DFT results

When the Sc$_{\mathrm{Zr}}$ defect in ZrTeSe$_{4}$ (space group P2/m) (1/4 substitution) is calculated with r2SCAN+D3(BJ), the a-axis lattice constant is 6.094 Å, the length of lattice vector b is 3.833 Å, the length of lattice vector c is 6.800 Å, the average nearest-neighbor distance at the 6-coordinate dopant site is 2.718 Å and the relative change in volume per atom is -1.343 %.

When MgSe (Fm-3m) is measured, a = 5.45 Å (rock-salt, 298 K) and the density is 4.21 g/cm³ (rock salt). When rock-salt MgSe (space group Fm-3m) is calculated with HSE06, the a-axis lattice constant is 5.465 Å, the crystallographic density D$_{x}$ is 4.202 g cm⁻³, the avg. NN distance r$_{NN}$ is 2.733 Å and the mean Se–neighbor distance (6 nearest neighbors) is 2.733 Å.

When Ge substituting for As (site 2 of 2) in B3N2As (space group P3m1) (1 in 8) is calculated with r2SCAN, the a-axis lattice constant is 2.834 Å, the length of lattice vector c is 14.26 Å, the average nearest-neighbor distance at the 4-coordinate dopant site is 1.948 Å and the relative change in volume per atom is -0.400 %.

When the Zr$_{\mathrm{Hf}}$ defect in ScHf$_{2}$Pt$_{9}$ (space group P4/mmm) (1/8 substitution) is calculated with r2SCAN, the a-axis lattice constant is 3.999 Å, the length of lattice vector c is 11.99 Å, the average nearest-neighbor distance at the 12-coordinate dopant site is 2.831 Å and the relative change in volume per atom is 0.104 %.

When Mo$_{2}$RhNi (space group I4/mmm) is calculated with r2SCAN, the a-axis lattice constant is 3.750 Å, the length of lattice vector c is 7.842 Å, the crystallographic density D$_{x}$ is 10.64 g cm⁻³, the avg. NN distance r$_{NN}$ is 2.652 Å and the min. internuclear distance is 2.652 Å.

When the Cr$_{\mathrm{Sn}}$ defect in stannite-type copper cadmium tin selenide (1/4 substitution) is calculated with r2SCAN, the a-axis lattice constant is 5.824 Å, the length of lattice vector c is 11.35 Å, the average nearest-neighbor distance at the 4-coordinate dopant site is 2.398 Å and the relative change in volume per atom is -2.025 %.

When the Li$_{\mathrm{Ca}}$ defect in Ca$_{2}$Ru$_{2}$O$_{7}$ (space group Fd-3m) (1/8 substitution) is calculated with r2SCAN, the a-axis lattice constant is 10.12 Å, the average nearest-neighbor distance at the 2-coordinate dopant site is 1.963 Å and the relative change in volume per atom is -1.121 %.

As measured, HfS2 (P-3m1) has a = 3.625, c = 5.846 Å (CdI2 type). We ran r2SCAN+D3(BJ) on 1T-hafnium(IV) sulfide and found that its a-axis lattice constant is 3.629 Å and its length of lattice vector c is 5.879 Å.

When BaPb$_{2}$ (space group Pnma) is calculated with r2SCAN, the a-axis lattice constant is 9.990 Å, the length of lattice vector b is 7.471 Å, the length of lattice vector c is 12.46 Å, the crystallographic density D$_{x}$ is 7.882 g cm⁻³, the avg. NN distance r$_{NN}$ is 3.282 Å and the mean Ba–neighbor distance (9 nearest neighbors) is 3.755 Å.

We ran r2SCAN on the P$_{\mathrm{Se}}$ defect in CoSe (cobalt monoselenide) (space group R3m) (1/15 substitution) and found that its a-axis lattice constant is 9.856 Å, its length of lattice vector c is 3.229 Å, its average nearest-neighbor distance at the 5-coordinate dopant site is 2.228 Å and its relative change in volume per atom is -0.977 %.

We ran r2SCAN on the Sn$_{\mathrm{Al}}$ defect (site 3 of 6) in RuCu$_{3}$Al$_{6}$ (space group P3m1) (1/24 substitution) and found that its a-axis lattice constant is 4.140 Å, its length of lattice vector c is 10.11 Å, its average nearest-neighbor distance at the 11-coordinate dopant site is 2.807 Å and its relative change in volume per atom is 1.004 %.

We ran HSE06 on PtCs2Cl4 (space group P4/mmm) and found that its a-axis lattice constant is 7.525 Å and its length of lattice vector c is 4.766 Å.

When 2H-vanadium(IV) sulfide is calculated with rev-vdW-DF2, the a-axis lattice constant is 3.158 Å, the length of lattice vector c is 11.84 Å, the crystallographic density D$_{x}$ is 3.737 g cm⁻³, the avg. NN distance r$_{NN}$ is 2.350 Å and the mean interlayer d-spacing is 5.918 Å.

We ran r2SCAN on the O$_{\mathrm{N}}$ defect (next to 1 In and 3 Zn) in Zn$_{3}$In$_{2}$Ge$_{3}$N$_{8}$ (space group Cmm2) (1/16 substitution) and found that its a-axis lattice constant is 6.552 Å, its length of lattice vector b is 6.580 Å, its length of lattice vector c is 9.390 Å, its average nearest-neighbor distance at the 4-coordinate dopant site is 2.054 Å and its relative change in volume per atom is 0.507 %.

We ran HSE06 on Hf$_{3}$GeO$_{8}$ (space group P2/m) and found that its a-axis lattice constant is 4.720 Å, its length of lattice vector b is 3.155 Å and its length of lattice vector c is 9.471 Å.

We ran PBEsol on the Ti$_{\mathrm{Hf}}$ defect (site 2 of 4) in Hf$_{4}$N$_{3}$ (space group R3m) (1/16 substitution) and found that its a-axis lattice constant is 3.154 Å, its length of lattice vector c is 31.31 Å, its average nearest-neighbor distance at the 3-coordinate dopant site is 2.086 Å and its relative change in volume per atom is -1.020 %.

We ran r2SCAN on the Al$_{\mathrm{In}}$ defect in inverse perovskite Ti$_{3}$InN (1/8 substitution) and found that its a-axis lattice constant is 4.173 Å, its average nearest-neighbor distance at the 12-coordinate dopant site is 2.853 Å and its relative change in volume per atom is -0.539 %.

When the Zn$_{\mathrm{Ga}}$ defect (site 1 of 4) in Ga$_{2}$AlNP$_{2}$ (space group Cm) (1/12 substitution) is calculated with r2SCAN, the a-axis lattice constant is 12.32 Å, the length of lattice vector b is 3.586 Å, the length of lattice vector c is 10.32 Å, the average nearest-neighbor distance at the 4-coordinate dopant site is 2.323 Å and the relative change in volume per atom is -0.332 %.

When WMoC (space group Pca2$_{1}$) is calculated with r2SCAN, the a-axis lattice constant is 6.073 Å, the length of lattice vector b is 4.725 Å, the length of lattice vector c is 5.214 Å, the crystallographic density D$_{x}$ is 12.95 g cm⁻³, the avg. NN distance r$_{NN}$ is 2.103 Å and the min. internuclear distance is 2.103 Å.

When the In$_{\mathrm{Ga}}$ defect in Co$_{3}$GaAl$_{3}$ (space group R-3m) (1/4 substitution) is calculated with PBEsol, the a-axis lattice constant is 8.019 Å, the length of lattice vector c is 4.885 Å, the average nearest-neighbor distance at the 6-coordinate dopant site is 2.527 Å and the relative change in volume per atom is 1.940 %.

When MgPt$_{6}$Al (space group P4/mmm) is calculated with r2SCAN, the a-axis lattice constant is 3.911 Å and the length of lattice vector c is 7.807 Å.

When SrAg$_{4}$In$_{8}$ (space group C2/m) is calculated with r2SCAN, the a-axis lattice constant is 11.68 Å, the length of lattice vector b is 10.05 Å and the length of lattice vector c is 5.940 Å.

We ran r2SCAN on the Ge$_{\mathrm{Sn}}$ defect in ScPt$_{9}$Sn$_{2}$ (space group P4/mmm) (1/4 substitution) and found that its a-axis lattice constant is 3.994 Å, its length of lattice vector c is 12.03 Å, its average nearest-neighbor distance at the 12-coordinate dopant site is 2.817 Å and its relative change in volume per atom is -0.726 %.

When P substituting for N (site 1 of 3) in Hf3Cr2C2N3 (space group R3m) (1 in 12) is calculated with PBEsol, the a-axis lattice constant is 3.174 Å, the length of lattice vector c is 36.91 Å, the average nearest-neighbor distance at the 6-coordinate dopant site is 2.410 Å and the relative change in volume per atom is 2.726 %.

When Hf2ZrTiN2 (space group Amm2) is calculated with r2SCAN, the a-axis lattice constant is 3.210 Å, the length of lattice vector b is 7.535 Å and the length of lattice vector c is 7.338 Å.

When the Pb$_{\mathrm{Sn}}$ defect in ordered ZnSnAs$_{0.5}$Sb$_{1.5}$ (space group C2) (1/8 substitution) is calculated with r2SCAN, the a-axis lattice constant is 13.88 Å, the length of lattice vector b is 6.231 Å, the length of lattice vector c is 6.218 Å, the average nearest-neighbor distance at the 4-coordinate dopant site is 2.858 Å and the relative change in volume per atom is 0.710 %.

When the W$_{\mathrm{Re}}$ defect (site 2 of 3) in Cs$_{4}$Re$_{6}$Se$_{13}$ (space group C2/c) (1/12 substitution) is calculated with r2SCAN, the a-axis lattice constant is 10.56 Å, the length of lattice vector b is 17.94 Å, the length of lattice vector c is 14.35 Å, the average nearest-neighbor distance at the 9-coordinate dopant site is 2.614 Å and the relative change in volume per atom is 0.358 %.

We ran r2SCAN on MgZnGa (space group P-6m2) and found that its a-axis lattice constant is 4.308 Å, its length of lattice vector c is 3.249 Å, its crystallographic density D$_{x}$ is 5.068 g cm⁻³, its avg. NN distance r$_{NN}$ is 2.649 Å and its min. internuclear distance is 2.487 Å.

When PtAu$_{3}$ (space group Pmmm) is calculated with r2SCAN, the a-axis lattice constant is 2.910 Å, the length of lattice vector b is 3.975 Å and the length of lattice vector c is 5.846 Å.

We ran r2SCAN on Lu substituting for Y (7-fold site) in Y4Ir2Pd (space group R-3m) (1 in 16) and found that its a-axis lattice constant is 4.823 Å, its length of lattice vector c is 23.66 Å, its average nearest-neighbor distance at the 7-coordinate dopant site is 2.932 Å and its relative change in volume per atom is -0.452 %.

We ran r2SCAN on Zn substituting for Ga in ZrGaAl2 (space group I4/mmm) (1 in 9) and found that its a-axis lattice constant is 3.915 Å, its length of lattice vector c is 9.113 Å, its average nearest-neighbor distance at the 12-coordinate dopant site is 2.918 Å and its relative change in volume per atom is 0.039 %.

We ran r2SCAN on the Pb$_{\mathrm{Mo}}$ defect in Mo$_{3}$Ni (space group Pm-3n) (1/24 substitution) and found that its a-axis lattice constant is 4.884 Å, its average nearest-neighbor distance at the 14-coordinate dopant site is 2.898 Å and its relative change in volume per atom is 1.694 %.